First-principles data

Within r2SCAN+rVV10, a neutral S self-interstitial in CoNi$_{5}$S$_{8}$ [I$\bar{4}$m2] (28-atom supercell, referenced to the pure elements) is found to have an energy of formation of 3.2 eV.

A neutral O interstitial defect in Ag$_{6}$Cu$_{5}$Al [Amm2] (36-atom supercell, referenced to the pure elements) was studied in BEEF-vdW (remark: doubtful: it includes the strain energy of another functional's geometry), where its energy of formation equals -2.0 eV.

Within HSE06, a neutral H interstitial defect in CsNaHgS$_{2}$ [C2/m] (30-atom supercell, referenced to the pure elements) (remark: doubtful: it includes the strain energy of another functional's geometry) is found to have an energy of formation of 1.4 eV.

Within LDA, a neutral F vacancy (3-fold site) in CsMnF4 [P4/n] (24-atom cell, from the pure elements) (remark: doubtful: it includes the strain energy of another functional's geometry) is found to have an energy of formation of 4.0 eV.

Within PBEsol, a neutral Rb monovacancy in ordered Cs$_{0.5}$Rb$_{0.5}$NaSe [P4mm] (24-atom supercell, referenced to the pure elements) is found to have an energy of formation of 2.7 eV.

A neutral H interstitial defect in Ti$_{2}$Al [I4/mmm] (Ti-rich case, periodic cell with 27 atoms) was studied in PET-OMat-S (machine-learned potential), where its energy of formation equals -0.6 eV.

A neutral Lu-on-Y antisite (site 1 of 2) in La$_{3}$Y$_{2}$LuO$_{9}$ [P3m1] (30-atom supercell, referenced to the pure elements) was studied in r2SCAN, where its energy of formation equals 0.2 eV.

A neutral Na monovacancy (site 1 of 2) in Na$_{2}$AgSbCl$_{6}$ [R3] (40-atom supercell, referenced to the pure elements) was studied in PBEsol, where its energy of formation equals 3.3 eV.

Within r2SCAN, a neutral Ga monovacancy (next to 6 Ag, 5 Ga and 1 Zn) in Ag$_{6}$ZnGa$_{5}$ [C2/m] (36-atom supercell, referenced to the pure elements) is found to have an energy of formation of 0.4 eV.

Within SevenNet-0 (machine-learned potential), a neutral Pt-on-Si antisite (next to 2 Mo, 4 Pt and 2 Si) in MoPt$_{2}$Si$_{3}$ [Pmc2$_{1}$] (24-atom supercell, referenced to the pure elements) is found to have an energy of formation of 0.3 eV.

Within r2SCAN, a neutral In monovacancy (next to 12 Cu and 4 In) in Cu$_{8}$In$_{3}$Sn [P3m1] (36-atom supercell, referenced to the pure elements) is found to have an energy of formation of 0.2 eV.

A neutral B vacancy (site 2 of 5) in InB5N4As2 [Cm] (36-atom cell, from the pure elements) was studied in HSE06 (remark: doubtful: it includes the strain energy of another functional's geometry), where its energy of formation equals -0.8 eV.

Within LDA, a neutral Si monovacancy in CaF2-type NiSi$_{2}$ (Si-rich case, periodic cell with 24 atoms) (remark: doubtful: it includes the strain energy of another functional's geometry) is found to have an energy of formation of 1.1 eV.

Within PBEsol, a neutral S monovacancy in Na$_{6}$S$_{2}$O$_{9}$ [I4/mmm] (34-atom supercell, referenced to the pure elements) is found to have an energy of formation of 14.0 eV.

Within vdW-DF2, a neutral Zn monovacancy (site 3 of 3) in La$_{2}$AgZn$_{4}$Ge$_{3}$ [P$\bar{4}$m2] (30-atom supercell, referenced to the pure elements) (remark: doubtful: it includes the strain energy of another functional's geometry) is found to have an energy of formation of -0.5 eV.

A neutral P-on-Al antisite in ordered Ga$_{0.75}$Al$_{0.25}$P$_{0.5}$Sb$_{0.5}$ [P3m1] (32-atom supercell, referenced to the pure elements) was studied in PET-OMat-S (machine-learned potential), where its energy of formation equals 1.5 eV.